cobalt dioxide, free-standing 2D crystal
functional: r2SCAN+D3(BJ)
net magnetic moment: 0.33 μB/atom